Relaxed structures from a DFT study of these cases:
- MoO2Cl2 adsorbed on a full inhibitor layer of butylsilane (bound by SiH3(nBu) + H* → SiC4H11* + H2; 2.7 per nm²) on amorphous Al2O3 with 7.2 OH per nm²
- the reaction O-H* + MoO2Cl2 → O-MoO2Cl* + HCl at a full inhibitor layer of butylsilane (bound by SiH3(nBu) + H* → SiC4H11* + H2; 2.7 per nm²) on amorphous Al2O3 with 7.2 OH per nm²
- the reaction O-[C4H11Si]* + MoO2Cl2 → O-MoOCl2(O[C4H11Si])* at a full inhibitor layer of butylsilane (bound by SiH3(nBu) + H* → SiC4H11* + H2; 2.7 per nm²) on amorphous Al2O3 with 7.2 OH per nm²
- MoO2Cl2 adsorbed on a full inhibitor layer of butylsilane (bound by SiH3(nBu) + H* → SiC4H11* + H2; 2.7 per nm²), less one molecule per cell, on amorphous Al2O3 with 7.2 OH per nm²
- the reaction O-H* + MoO2Cl2 → O-MoO2Cl* + HCl at a full inhibitor layer of butylsilane (bound by SiH3(nBu) + H* → SiC4H11* + H2; 2.7 per nm²), less one molecule per cell, on amorphous Al2O3 with 7.2 OH per nm²
- the reaction O-[C4H11Si]* + MoO2Cl2 → O-MoOCl2(O[C4H11Si])* at a full inhibitor layer of butylsilane (bound by SiH3(nBu) + H* → SiC4H11* + H2; 2.7 per nm²), less one molecule per cell, on amorphous Al2O3 with 7.2 OH per nm²

They can include metastable forms and reference structures, such as a clean host or a free molecule. Learned potentials proposed many of the starting structures, and made any amorphous part.

A slab (Al36C12ClH43MoO63Si3), relaxed in r2SCAN+rVV10 with the first 52 atoms held:
159
Lattice="10.3634 0 0 -0.0736 10.699 0 0 0 30" pbc="T T F"
H 0.559 4.656 6
H 9.607 0.713 6.199
H 5.632 10.403 6.731
O 0.467 5.129 6.829
O 9.748 10.666 6.761
H 9.216 6.821 7.071
O 5.081 10.394 7.52
H 5.85 3.325 7.611
H 1.074 0.032 7.696
O 8.667 6.339 7.703
O 9.895 2.857 7.856
O 7.309 9.059 7.923
O 7.394 1.112 8.008
O 5.21 2.731 8.013
O 2.407 3.369 8.13
Al 9.449 4.684 8.081
Al 1.776 5.05 8.104
O 2.843 6.349 8.106
Al 8.641 10.293 8.097
O 1.708 0.529 8.281
Al 1.059 2.227 8.485
Al 5.694 1.061 8.626
O 7.882 4.029 8.639
O 9.609 8.793 8.656
Al 8.473 2.212 8.85
Al 5.698 9.097 8.78
Al 8.071 7.672 8.858
O 3.776 9.044 9.201
Al 3.864 3.176 9.336
O 0.419 4.942 9.326
O 9.387 0.712 9.424
Al 3.141 7.388 9.432
O 4.031 1.361 9.509
O 6.329 7.542 9.528
Al 2.936 10.63 9.5
O 5.972 10.427 9.972
Al 6.879 4.149 10.114
O 0.801 2.328 10.245
O 5.134 4.168 10.174
Al 10.305 8.272 10.16
O 1.593 7.613 10.329
O 9.011 7.104 10.36
O 7.605 2.534 10.503
O 2.728 4.054 10.619
Al 0.226 0.58 10.739
O 4.096 6.629 10.674
Al 0.954 4.024 10.781
O 1.936 10.629 10.955
O 7.274 5.504 11.122
Al 5.875 6.843 11.183
O 9.971 9.604 11.252
Al 4.009 4.947 11.604
Al 8.887 5.924 11.694
Al 5.925 10.141 11.678
O 10.057 4.545 11.952
Al 8.078 1.798 12.06
Al 1.985 7.271 12.087
O 9.816 1.354 12.213
O 6.349 8.421 12.181
O 7.13 0.429 12.476
O 2.463 5.648 12.559
O 5.225 5.959 12.611
O 4.42 10.497 12.635
O 4.522 3.549 12.747
O 0.271 7.44 12.685
Al 2.54 10.381 12.678
Al 10.059 9.135 12.897
O 2.733 8.532 13.095
O 7.657 3.086 13.169
O 2.336 1.381 13.374
O 8.61 5.916 13.503
O 0.873 10.205 13.537
Al 0.411 1.192 13.733
Al 6.027 3.279 13.749
Al 3.506 2.583 13.82
Al 9.668 4.342 13.806
Al 7.038 8.496 13.847
O 8.793 8.614 13.97
Al 5.148 0.128 14.287
O 0.312 2.906 14.344
Al 2.25 5.332 14.296
Al 5.126 6.109 14.312
O 5.064 1.873 14.458
O 0.538 5.508 14.533
Al 9.948 7.032 14.452
H 1.238 3.237 14.678
O 2.646 3.735 14.785
O 3.476 6.555 14.85
O 6.474 7.128 14.796
O 6.562 9.968 14.769
O 9.416 0.899 14.938
O 6.049 4.678 14.87
Al 2.805 8.277 14.948
Al 7.63 5.597 15.08
O 0.973 8.046 15.233
O 3.852 9.816 15.227
O 8.65 4.12 15.335
Al 8.011 10.644 15.611
Al 9.111 2.486 15.866
O 8.831 6.727 15.925
H 0.766 8.285 16.151
O 7.564 1.542 16.296
H 8.471 7.57 16.26
H 6.742 1.702 16.776
H 4.265 5.128 16.82
O 3.012 8.248 16.834
O 8.448 9.437 16.766
O 5.008 0.753 16.955
H 5.283 6.508 17.244
Mo 4.181 9.943 17.248
O 10.094 2.488 17.262
H 6.01 3.669 17.517
H 1.721 6.189 17.496
C 4.491 5.842 17.618
H 1.957 3.582 17.891
Si 2.971 6.906 17.851
H 0.32 8.942 17.853
O 5.404 9.015 17.93
H 7.066 4.927 18.146
Si 9.241 9.233 18.176
Si 0.538 3.389 18.332
C 6.255 4.237 18.424
H 10.285 4.748 18.428
H 8.82 6.863 18.567
C 5.023 5.052 18.814
Cl 2.715 10.565 18.863
H 9.218 10.472 18.999
H 7.474 7.845 19.138
C 8.569 7.776 19.121
H 7.63 2.741 19.202
H 4.247 4.369 19.18
H 2.876 7.42 19.24
C 6.74 3.294 19.516
H 5.267 5.721 19.647
H 5.965 2.566 19.771
H 0.573 1.498 19.865
C 0.576 2.582 20.022
H 1.953 5.024 20.159
H 2.705 2.677 20.378
H 6.994 3.843 20.426
C 9.115 7.674 20.548
H 10.214 7.7 20.537
H 10.007 2.813 20.554
H 9.052 5.538 20.713
C 1.78 2.997 20.874
C 1.843 4.501 21.119
H 8.798 8.548 21.128
H 7.572 6.335 21.211
C 8.666 6.404 21.263
H 0.884 4.835 21.53
H 3.941 4.579 21.665
H 1.759 2.48 21.84
C 2.974 4.906 22.054
H 3.017 5.988 22.19
C 9.118 6.353 22.715
H 10.202 6.469 22.793
H 2.844 4.449 23.039
H 8.85 5.408 23.19
H 8.661 7.159 23.294

A slab (Al36C12H44O61Si3), relaxed in r2SCAN+rVV10 with the first 52 atoms held:
156
Lattice="10.3634 0 0 -0.0736 10.699 0 0 0 32.5" pbc="T T F"
H 0.559 4.656 6
H 9.607 0.713 6.199
H 5.632 10.403 6.731
O 0.467 5.129 6.829
O 9.748 10.666 6.761
H 9.216 6.821 7.071
O 5.081 10.394 7.52
H 5.85 3.325 7.611
H 1.074 0.032 7.696
O 8.667 6.339 7.703
O 9.895 2.857 7.856
O 7.309 9.059 7.923
O 7.394 1.112 8.008
O 5.21 2.731 8.013
O 2.407 3.369 8.13
Al 9.449 4.684 8.081
Al 1.776 5.05 8.104
O 2.843 6.349 8.106
Al 8.641 10.293 8.097
O 1.708 0.529 8.281
Al 1.059 2.227 8.485
Al 5.694 1.061 8.626
O 7.882 4.029 8.639
O 9.609 8.793 8.656
Al 8.473 2.212 8.85
Al 5.698 9.097 8.78
Al 8.071 7.672 8.858
O 3.776 9.044 9.201
Al 3.864 3.176 9.336
O 0.419 4.942 9.326
O 9.387 0.712 9.424
Al 3.141 7.388 9.432
O 4.031 1.361 9.509
O 6.329 7.542 9.528
Al 2.936 10.63 9.5
O 5.972 10.427 9.972
Al 6.879 4.149 10.114
O 0.801 2.328 10.245
O 5.134 4.168 10.174
Al 10.305 8.272 10.16
O 1.593 7.613 10.329
O 9.011 7.104 10.36
O 7.605 2.534 10.503
O 2.728 4.054 10.619
Al 0.226 0.58 10.739
O 4.096 6.629 10.674
Al 0.954 4.024 10.781
O 1.936 10.629 10.955
O 7.274 5.504 11.122
Al 5.875 6.843 11.183
O 9.971 9.604 11.252
Al 4.009 4.947 11.604
Al 5.882 10.118 11.637
Al 8.891 5.926 11.707
O 10.071 4.557 11.957
Al 8.009 1.815 12.09
Al 1.998 7.278 12.085
O 9.728 1.308 12.203
O 6.375 8.453 12.191
O 4.383 10.548 12.486
O 6.871 0.555 12.582
O 2.482 5.652 12.577
O 5.235 5.975 12.615
O 0.292 7.446 12.686
Al 2.551 10.4 12.692
O 4.493 3.598 12.798
Al 10.099 9.146 12.903
O 2.755 8.532 13.073
O 7.611 3.115 13.175
O 2.298 1.447 13.297
O 8.632 5.934 13.515
O 0.895 10.239 13.529
Al 0.376 1.225 13.718
Al 3.506 2.553 13.792
Al 6.015 3.344 13.794
Al 9.707 4.354 13.836
Al 7.077 8.52 13.87
Al 5.362 0.244 14.021
O 8.826 8.624 13.967
Al 2.264 5.405 14.315
Al 5.151 6.159 14.317
O 0.21 2.886 14.361
O 5.06 1.918 14.493
Al 9.971 7.055 14.462
O 0.563 5.526 14.555
O 2.592 3.719 14.808
O 6.507 7.157 14.798
O 6.607 9.993 14.788
O 9.422 0.827 14.944
H 1.64 3.347 14.867
O 6.043 4.725 14.905
O 3.51 6.566 14.879
Al 2.859 8.353 14.946
O 3.859 10.033 14.878
Al 7.652 5.63 15.108
O 1.014 8.048 15.217
O 8.648 4.16 15.359
Al 8.02 10.662 15.684
Al 9.245 2.508 15.76
H 3.829 10.158 15.841
O 8.866 6.765 15.943
H 0.879 8.251 16.153
O 7.623 1.606 16.3
H 8.525 7.605 16.303
O 3.088 8.581 16.693
O 8.385 9.449 16.86
H 6.991 1.904 16.956
H 5.119 5.922 16.965
O 10.194 2.53 17.2
H 4.968 3.504 17.485
H 1.346 4.556 17.603
H 6.744 6.158 17.611
H 5.814 8.346 17.75
H 6.679 3.643 17.929
C 5.673 6.184 17.873
Si 3.437 7.939 18.139
H 0.164 9.145 18.207
Si 0.399 3.605 18.267
C 5.654 3.7 18.314
H 8.954 5.229 18.296
H 2.705 6.652 18.307
C 5.275 7.59 18.336
Si 9.05 9.346 18.352
H 9.185 1.023 18.826
C 5.414 5.087 18.899
H 8.51 8.121 19.01
H 5.522 2.917 19.064
C 9.343 4.543 19.062
H 8.55 3.807 19.247
H 2.991 8.883 19.203
H 1.18 2.893 19.325
H 4.382 5.161 19.258
H 0.362 6.843 19.285
C 8.771 0.163 19.369
H 7.682 0.303 19.395
H 5.586 7.739 19.377
H 6.062 5.247 19.768
H 1.388 5.669 20.068
C 0.474 6.258 20.205
C 9.646 5.319 20.345
H 8.766 5.902 20.646
C 9.339 0.113 20.792
H 7.313 2.13 20.761
H -0.042 10.524 20.754
H 9.803 2.197 21.009
H 9.84 4.617 21.166
H 1.503 7.848 21.271
C 0.638 7.192 21.392
H 8.754 10.027 21.362
C 9.222 1.439 21.544
H 10.117 7.824 21.513
C 7.788 1.921 21.722
H 7.181 1.171 22.236
H 7.75 2.84 22.309
H 0.769 6.631 22.321
H 9.692 1.329 22.527

A slab (Al36C12Cl2H44MoO63Si3), relaxed in r2SCAN+rVV10 with the first 52 atoms held:
161
Lattice="10.3634 0 0 -0.0736 10.699 0 0 0 30" pbc="T T F"
H 0.559 4.656 6
H 9.607 0.713 6.199
H 5.632 10.403 6.731
O 0.467 5.129 6.829
O 9.748 10.666 6.761
H 9.216 6.821 7.071
O 5.081 10.394 7.52
H 5.85 3.325 7.611
H 1.074 0.032 7.696
O 8.667 6.339 7.703
O 9.895 2.857 7.856
O 7.309 9.059 7.923
O 7.394 1.112 8.008
O 5.21 2.731 8.013
O 2.407 3.369 8.13
Al 9.449 4.684 8.081
Al 1.776 5.05 8.104
O 2.843 6.349 8.106
Al 8.641 10.293 8.097
O 1.708 0.529 8.281
Al 1.059 2.227 8.485
Al 5.694 1.061 8.626
O 7.882 4.029 8.639
O 9.609 8.793 8.656
Al 8.473 2.212 8.85
Al 5.698 9.097 8.78
Al 8.071 7.672 8.858
O 3.776 9.044 9.201
Al 3.864 3.176 9.336
O 0.419 4.942 9.326
O 9.387 0.712 9.424
Al 3.141 7.388 9.432
O 4.031 1.361 9.509
O 6.329 7.542 9.528
Al 2.936 10.63 9.5
O 5.972 10.427 9.972
Al 6.879 4.149 10.114
O 0.801 2.328 10.245
O 5.134 4.168 10.174
Al 10.305 8.272 10.16
O 1.593 7.613 10.329
O 9.011 7.104 10.36
O 7.605 2.534 10.503
O 2.728 4.054 10.619
Al 0.226 0.58 10.739
O 4.096 6.629 10.674
Al 0.954 4.024 10.781
O 1.936 10.629 10.955
O 7.274 5.504 11.122
Al 5.875 6.843 11.183
O 9.971 9.604 11.252
Al 4.009 4.947 11.604
Al 5.896 10.12 11.637
Al 8.886 5.921 11.708
O 10.076 4.562 11.966
Al 8.008 1.819 12.096
Al 1.996 7.275 12.07
O 9.728 1.313 12.205
O 6.377 8.449 12.187
O 4.394 10.549 12.472
O 6.885 0.549 12.586
O 2.471 5.65 12.564
O 5.238 5.974 12.614
O 0.308 7.465 12.709
Al 2.559 10.417 12.711
O 4.489 3.608 12.807
Al 10.097 9.164 12.904
O 2.762 8.531 13.035
O 7.596 3.118 13.179
O 2.282 1.47 13.28
O 8.634 5.942 13.516
O 0.893 10.248 13.545
Al 0.358 1.234 13.731
Al 3.492 2.564 13.791
Al 6.006 3.345 13.809
Al 9.708 4.365 13.852
Al 7.076 8.521 13.864
Al 5.335 0.246 14.022
O 8.826 8.634 13.964
Al 2.262 5.413 14.301
Al 5.15 6.156 14.314
O 0.203 2.893 14.388
O 5.04 1.915 14.491
Al 9.981 7.076 14.463
O 0.566 5.545 14.574
O 2.589 3.736 14.8
O 3.503 6.594 14.838
O 6.498 7.163 14.798
O 6.562 9.978 14.784
O 3.679 10.098 14.808
O 9.37 0.845 14.933
H 1.642 3.359 14.883
O 6.033 4.73 14.924
Al 2.863 8.366 14.871
Al 7.648 5.644 15.123
O 1.066 8.072 15.261
O 8.636 4.171 15.362
H 3.398 10.568 15.634
Al 7.977 10.666 15.696
Al 9.205 2.513 15.777
O 8.874 6.789 15.926
H 0.87 8.286 16.189
O 7.576 1.604 16.306
H 8.519 7.63 16.272
O 3.32 8.417 16.694
O 8.444 9.441 16.819
H 6.937 1.845 16.98
O 10.102 2.541 17.243
H 4.327 5.659 17.206
H 6.672 6.224 17.434
Cl 2.733 0.433 17.466
H 1.93 3.829 17.533
O 5.459 10.084 17.629
H 0.216 8.609 17.928
H 10.151 5.756 17.956
Mo 4.118 9.181 18.084
H 5.032 3.198 18.222
Si 0.647 3.456 18.21
H 6.76 3.567 18.237
Si 5.371 6.095 18.165
Si 9.208 9.159 18.233
O 4.936 7.608 18.681
C 10.124 5.017 18.765
H 10.284 0.549 18.882
C 5.869 3.477 18.876
H 9.064 4.763 18.895
H 8.494 8.049 18.922
H 1.921 6.764 19.203
H 8.585 0.577 19.261
C 9.408 10.648 19.32
H 6.302 1.428 19.356
H 1.021 2.689 19.439
C 5.58 4.847 19.515
H 2.371 5.118 19.605
C 6.095 2.36 19.895
C 1.799 5.983 19.966
H 4.67 4.808 20.118
C 0.323 5.608 20.061
H 3.994 1.963 20.249
H 6.398 5.139 20.183
Cl 3.315 9.609 20.184
H 6.956 9.717 20.34
H 10.114 6.497 20.359
H 6.995 2.585 20.48
C 4.907 2.143 20.822
C 9.722 10.293 20.788
H 0.202 4.882 20.874
H 10.136 9.276 20.866
H 0.219 0.257 21.157
H 3.416 6.75 21.211
C 2.37 6.447 21.297
H 7.649 8.445 21.342
C 7.345 9.494 21.338
H 5.069 1.277 21.466
H 4.737 3.006 21.469
H 8.24 0.748 21.705
H 1.814 7.305 21.683
C 8.508 10.405 21.709
H 2.307 5.648 22.04
H 6.516 9.606 22.04
H 8.822 10.189 22.735

A slab (Al36C12Cl2H44MoO63Si3), relaxed in r2SCAN+rVV10 with the first 52 atoms held:
161
Lattice="10.3634 0 0 -0.0736 10.699 0 0 0 30" pbc="T T F"
H 0.559 4.656 6
H 9.607 0.713 6.199
H 5.632 10.403 6.731
O 0.467 5.129 6.829
O 9.748 10.666 6.761
H 9.216 6.821 7.071
O 5.081 10.394 7.52
H 5.85 3.325 7.611
H 1.074 0.032 7.696
O 8.667 6.339 7.703
O 9.895 2.857 7.856
O 7.309 9.059 7.923
O 7.394 1.112 8.008
O 5.21 2.731 8.013
O 2.407 3.369 8.13
Al 9.449 4.684 8.081
Al 1.776 5.05 8.104
O 2.843 6.349 8.106
Al 8.641 10.293 8.097
O 1.708 0.529 8.281
Al 1.059 2.227 8.485
Al 5.694 1.061 8.626
O 7.882 4.029 8.639
O 9.609 8.793 8.656
Al 8.473 2.212 8.85
Al 5.698 9.097 8.78
Al 8.071 7.672 8.858
O 3.776 9.044 9.201
Al 3.864 3.176 9.336
O 0.419 4.942 9.326
O 9.387 0.712 9.424
Al 3.141 7.388 9.432
O 4.031 1.361 9.509
O 6.329 7.542 9.528
Al 2.936 10.63 9.5
O 5.972 10.427 9.972
Al 6.879 4.149 10.114
O 0.801 2.328 10.245
O 5.134 4.168 10.174
Al 10.305 8.272 10.16
O 1.593 7.613 10.329
O 9.011 7.104 10.36
O 7.605 2.534 10.503
O 2.728 4.054 10.619
Al 0.226 0.58 10.739
O 4.096 6.629 10.674
Al 0.954 4.024 10.781
O 1.936 10.629 10.955
O 7.274 5.504 11.122
Al 5.875 6.843 11.183
O 9.971 9.604 11.252
Al 4.009 4.947 11.604
Al 5.895 10.119 11.636
Al 8.888 5.921 11.707
O 10.077 4.56 11.966
Al 8.006 1.818 12.097
Al 1.994 7.272 12.068
O 9.728 1.314 12.205
O 6.378 8.45 12.187
O 4.394 10.551 12.47
O 6.886 0.543 12.589
O 2.473 5.65 12.567
O 5.237 5.974 12.615
O 0.304 7.462 12.703
Al 2.559 10.417 12.709
O 4.487 3.609 12.809
Al 10.099 9.163 12.903
O 2.759 8.53 13.029
O 7.588 3.116 13.177
O 2.282 1.468 13.284
O 8.637 5.943 13.513
O 0.893 10.248 13.545
Al 0.359 1.234 13.732
Al 3.491 2.564 13.793
Al 6.002 3.344 13.813
Al 9.717 4.366 13.853
Al 7.077 8.524 13.863
Al 5.336 0.244 14.021
O 8.827 8.633 13.965
Al 2.263 5.416 14.304
Al 5.149 6.16 14.315
O 0.205 2.893 14.393
O 5.037 1.912 14.492
Al 9.978 7.076 14.461
O 0.567 5.547 14.574
O 2.593 3.739 14.802
O 3.503 6.601 14.842
O 6.502 7.162 14.792
O 6.562 9.976 14.792
O 3.685 10.087 14.804
O 9.369 0.845 14.931
H 1.647 3.362 14.892
O 6.031 4.732 14.928
Al 2.855 8.369 14.865
Al 7.65 5.642 15.107
O 1.057 8.073 15.248
O 8.637 4.173 15.354
H 3.392 10.567 15.621
Al 7.976 10.672 15.698
Al 9.198 2.513 15.773
O 8.868 6.783 15.927
H 0.859 8.307 16.172
O 7.562 1.613 16.288
H 8.508 7.617 16.281
O 3.267 8.432 16.703
O 8.443 9.467 16.841
H 6.94 1.854 16.977
H 4.281 5.732 17.228
O 10.07 2.534 17.254
Cl 2.668 0.478 17.383
H 1.857 3.901 17.487
H 6.582 6.43 17.509
O 5.366 10.084 17.706
H 0.305 8.691 17.804
H 10.018 5.729 18.036
H 5.077 3.266 18.131
H 6.769 3.765 18.081
Mo 3.99 9.213 18.121
Si 0.619 3.462 18.207
Si 5.289 6.183 18.218
Si 9.293 9.168 18.201
C 5.925 3.571 18.759
C 10.059 4.975 18.831
O 4.753 7.644 18.797
H 8.671 7.993 18.868
H 0.094 0.449 19.039
H 9.018 4.671 19.004
H 6.552 1.538 19.094
H 8.736 0.616 19.211
H 1.777 6.836 19.214
H 1.073 2.688 19.402
C 9.487 10.609 19.358
C 5.563 4.873 19.497
H 2.335 5.205 19.53
C 6.291 2.418 19.694
C 1.739 6.024 19.953
H 6.914 9.634 20
H 4.24 1.852 20.101
H 4.662 4.739 20.1
C 0.291 5.565 20.112
H 6.37 5.164 20.178
Cl 3.06 9.695 20.158
H 7.196 2.683 20.254
H 10.053 6.414 20.463
C 5.166 2.042 20.649
C 9.592 10.209 20.844
H 0.252 4.813 20.909
H 10.005 9.195 20.946
H 7.48 8.33 21.044
C 7.167 9.377 21.034
H 3.377 6.835 21.139
H 5.413 1.138 21.208
H 0.017 0.17 21.343
C 2.356 6.472 21.269
H 4.972 2.834 21.374
H 7.984 0.624 21.569
H 6.249 9.458 21.62
C 8.259 10.284 21.589
H 1.775 7.283 21.717
H 2.376 5.645 21.984
H 8.429 10.038 22.642

A slab (Al36C8Cl2H34MoO63Si2), relaxed in r2SCAN+rVV10 with the first 52 atoms held:
146
Lattice="10.3634 0 0 -0.0736 10.699 0 0 0 30" pbc="T T F"
H 0.559 4.656 6
H 9.607 0.713 6.199
H 5.632 10.403 6.731
O 0.467 5.129 6.829
O 9.748 10.666 6.761
H 9.216 6.821 7.071
O 5.081 10.394 7.52
H 5.85 3.325 7.611
H 1.074 0.032 7.696
O 8.667 6.339 7.703
O 9.895 2.857 7.856
O 7.309 9.059 7.923
O 7.394 1.112 8.008
O 5.21 2.731 8.013
O 2.407 3.369 8.13
Al 9.449 4.684 8.081
Al 1.776 5.05 8.104
O 2.843 6.349 8.106
Al 8.641 10.293 8.097
O 1.708 0.529 8.281
Al 1.059 2.227 8.485
Al 5.694 1.061 8.626
O 7.882 4.029 8.639
O 9.609 8.793 8.656
Al 8.473 2.212 8.85
Al 5.698 9.097 8.78
Al 8.071 7.672 8.858
O 3.776 9.044 9.201
Al 3.864 3.176 9.336
O 0.419 4.942 9.326
O 9.387 0.712 9.424
Al 3.141 7.388 9.432
O 4.031 1.361 9.509
O 6.329 7.542 9.528
Al 2.936 10.63 9.5
O 5.972 10.427 9.972
Al 6.879 4.149 10.114
O 0.801 2.328 10.245
O 5.134 4.168 10.174
Al 10.305 8.272 10.16
O 1.593 7.613 10.329
O 9.011 7.104 10.36
O 7.605 2.534 10.503
O 2.728 4.054 10.619
Al 0.226 0.58 10.739
O 4.096 6.629 10.674
Al 0.954 4.024 10.781
O 1.936 10.629 10.955
O 7.274 5.504 11.122
Al 5.875 6.843 11.183
O 9.971 9.604 11.252
Al 4.009 4.947 11.604
Al 5.899 10.123 11.644
Al 8.888 5.935 11.699
O 10.053 4.551 11.95
Al 8.026 1.819 12.088
Al 1.987 7.268 12.087
O 9.755 1.329 12.209
O 6.383 8.445 12.191
O 4.39 10.521 12.499
O 6.904 0.552 12.571
O 2.479 5.651 12.574
O 5.235 5.977 12.624
O 0.266 7.432 12.67
Al 2.551 10.392 12.679
O 4.514 3.57 12.773
Al 10.085 9.132 12.899
O 2.732 8.533 13.069
O 7.636 3.121 13.185
O 2.308 1.431 13.286
O 8.608 5.933 13.511
O 0.885 10.216 13.534
Al 0.417 1.198 13.711
Al 3.482 2.588 13.826
Al 6.011 3.319 13.785
Al 9.68 4.371 13.801
Al 7.068 8.492 13.871
O 8.818 8.619 13.981
Al 5.307 0.219 14.052
O 0.293 2.91 14.336
Al 2.269 5.36 14.322
Al 5.128 6.139 14.33
O 5.054 1.901 14.493
O 0.548 5.513 14.522
Al 9.958 7.04 14.455
H 1.239 3.251 14.664
O 2.611 3.734 14.797
O 6.493 7.14 14.819
O 6.596 9.978 14.766
O 9.371 0.904 14.878
O 6.045 4.706 14.912
O 3.495 6.576 14.886
Al 2.832 8.344 14.941
O 3.879 9.97 14.919
Al 7.637 5.614 15.1
O 0.979 8.03 15.196
O 8.676 4.149 15.344
Al 8.019 0.06 15.601
Al 9.175 2.521 15.805
O 8.868 6.71 15.939
H 3.877 10.087 15.886
H 1.712 0.979 15.972
O 7.556 1.682 16.234
H 0.912 8.141 16.154
H 8.577 7.465 16.468
O 2.944 8.583 16.704
H 6.935 1.905 16.935
O 8.456 9.68 16.924
O 10.246 2.341 17.147
H 9.376 9.842 17.201
Si 1.08 1.269 17.31
H 4.208 5.002 17.262
H 5.383 7.223 17.468
H 5.406 2.75 17.591
H 6.673 4.942 17.685
O 5.995 10.187 17.65
H 0.469 10.621 17.734
H 2.97 2.622 17.912
Si 3.091 7.796 18.112
C 4.62 5.336 18.223
H 1.967 6.812 18.255
C 4.716 6.863 18.265
C 2.417 1.849 18.46
C 5.841 3.135 18.522
C 5.959 4.65 18.469
H 3.119 1.02 18.621
H 6.809 2.664 18.717
Mo 7.199 9.821 18.797
H 3.909 4.994 18.984
O 8.154 0.515 19.132
Cl 8.281 7.782 19.078
H 5.192 7.158 19.208
H 2.97 8.784 19.221
H 5.169 2.82 19.324
H 6.388 5.021 19.405
H 1.293 3.285 19.61
C 1.917 2.405 19.797
H 0.233 1.086 20.049
H 2.77 2.753 20.393
C 1.121 1.392 20.613
Cl 5.972 9.575 20.692
H 1.724 0.487 20.752
H 0.066 2.833 21.839
C 0.688 1.944 21.964
H 0.112 1.211 22.531
H 1.554 2.228 22.567

A slab (Al36C8Cl2H34MoO63Si2), relaxed in r2SCAN+rVV10 with the first 52 atoms held:
146
Lattice="10.3634 0 0 -0.0736 10.699 0 0 0 30" pbc="T T F"
H 0.559 4.656 6
H 9.607 0.713 6.199
H 5.632 10.403 6.731
O 0.467 5.129 6.829
O 9.748 10.666 6.761
H 9.216 6.821 7.071
O 5.081 10.394 7.52
H 5.85 3.325 7.611
H 1.074 0.032 7.696
O 8.667 6.339 7.703
O 9.895 2.857 7.856
O 7.309 9.059 7.923
O 7.394 1.112 8.008
O 5.21 2.731 8.013
O 2.407 3.369 8.13
Al 9.449 4.684 8.081
Al 1.776 5.05 8.104
O 2.843 6.349 8.106
Al 8.641 10.293 8.097
O 1.708 0.529 8.281
Al 1.059 2.227 8.485
Al 5.694 1.061 8.626
O 7.882 4.029 8.639
O 9.609 8.793 8.656
Al 8.473 2.212 8.85
Al 5.698 9.097 8.78
Al 8.071 7.672 8.858
O 3.776 9.044 9.201
Al 3.864 3.176 9.336
O 0.419 4.942 9.326
O 9.387 0.712 9.424
Al 3.141 7.388 9.432
O 4.031 1.361 9.509
O 6.329 7.542 9.528
Al 2.936 10.63 9.5
O 5.972 10.427 9.972
Al 6.879 4.149 10.114
O 0.801 2.328 10.245
O 5.134 4.168 10.174
Al 10.305 8.272 10.16
O 1.593 7.613 10.329
O 9.011 7.104 10.36
O 7.605 2.534 10.503
O 2.728 4.054 10.619
Al 0.226 0.58 10.739
O 4.096 6.629 10.674
Al 0.954 4.024 10.781
O 1.936 10.629 10.955
O 7.274 5.504 11.122
Al 5.875 6.843 11.183
O 9.971 9.604 11.252
Al 4.009 4.947 11.604
Al 8.889 5.932 11.695
Al 5.896 10.128 11.652
O 10.052 4.544 11.947
Al 8.028 1.815 12.079
Al 1.99 7.272 12.092
O 9.758 1.33 12.214
O 6.376 8.442 12.189
O 4.387 10.51 12.534
O 6.933 0.538 12.552
O 2.472 5.647 12.561
O 5.234 5.97 12.618
O 0.265 7.431 12.664
Al 2.537 10.374 12.688
O 4.514 3.56 12.772
Al 10.076 9.127 12.897
O 2.726 8.529 13.097
O 7.64 3.112 13.181
O 2.309 1.401 13.336
O 8.611 5.936 13.501
O 0.868 10.212 13.538
Al 0.398 1.193 13.718
Al 3.487 2.577 13.822
Al 6.016 3.306 13.782
Al 9.676 4.364 13.796
Al 7.069 8.493 13.864
O 8.817 8.616 13.984
Al 5.269 0.188 14.103
Al 2.265 5.347 14.305
Al 5.133 6.131 14.324
O 0.286 2.901 14.352
Al 9.964 7.037 14.445
O 5.053 1.888 14.495
O 0.548 5.508 14.513
H 1.249 3.246 14.668
O 2.59 3.718 14.774
O 6.492 7.14 14.812
O 6.602 9.982 14.756
O 9.404 0.892 14.944
O 6.056 4.704 14.894
O 3.494 6.548 14.865
Al 2.835 8.298 14.993
O 3.888 9.913 15
Al 7.64 5.619 15.086
O 0.982 8.023 15.207
O 8.67 4.156 15.328
Al 8.01 0.07 15.616
Al 9.188 2.541 15.817
O 8.877 6.711 15.928
H 3.976 9.994 15.967
O 7.549 1.704 16.224
H 0.826 8.084 16.168
H 8.562 7.463 16.447
H 6.853 1.943 16.841
O 3.036 8.412 16.772
H 4.018 3.475 16.9
O 8.297 9.679 16.981
O 10.176 2.508 17.205
H 5.716 3.717 17.324
H 4.581 5.933 17.28
H 9.152 9.862 17.408
O 5.762 10.419 17.435
C 4.692 3.805 17.694
H 2.259 5.224 17.767
H 0.779 8.065 17.829
H 2.046 1.665 18.071
C 4.391 5.24 18.108
H 0.184 0.174 18.172
Si 2.254 8.234 18.171
Si 0.573 1.627 18.317
H 8.381 4.432 18.323
H 4.572 3.124 18.542
C 2.956 5.41 18.596
Mo 6.745 9.73 18.642
Cl 7.385 7.498 18.692
H 5.071 5.541 18.912
H 7.955 2.865 19.025
H 2.323 9.47 18.995
C 8.022 3.937 19.232
C 2.699 6.777 19.248
O 7.821 0.216 19.294
H 0.412 4.253 19.271
H 2.755 4.621 19.329
H 7.016 4.3 19.446
H 1.849 6.709 19.941
H 3.559 7.046 19.872
C 0.174 2.212 20.043
C 0.035 3.75 20.168
Cl 5.254 9.43 20.326
H 9.614 1.725 20.371
C 8.961 4.216 20.4
H 8.968 5.293 20.6
H 0.958 1.839 20.709
H 0.653 4.103 20.998
H 8.572 3.734 21.303
